- TlRhF6 [R-3]: DFT-r2SCAN εs 7
- rhombohedral double perovskite Ba2BiTaO6, at 10 GPa: DFT-r2SCAN εs 48